initially bare Si0.5Ge0.5(100)-p(2×2) with buckled dimers after adsorption of 4.9 H per nm², reaction H(g) → H(surface), A = 1.23 nm² per surface cell | RPBE//r2SCAN+rVV10 (remark: r2SCAN+rVV10 missed its lab check on metals; one random arrangement of the alloy) | avg. reaction energy, zero to current coverage -2.87 eV
hydroxylated hexagonal La2O3(0001) (10.0 OH/nm²), O atom (in C6H19N3OTa; bonded to H and Ta, and to 2 La of the surface; donating an H bond to O) of the adsorbed product of the step O-Ta(NMe2)4* + H2O → O-Ta(NMe2)3(OH)* + HNMe2 (earlier: Ta(NMe2)5 binds at O-H and loses NMe2 as HNMe2), 0.83 nm⁻² coverage | r2SCAN ΔSCF on r2SCAN+rVV10 geometries (remark: not checked against measurements; one of several forms of this termination; the surface is metastable, as it has a lower form; the product may have lower forms) | O 1s initial-state shift vs. O bound to 2 H in H2O(g) -1.63 eV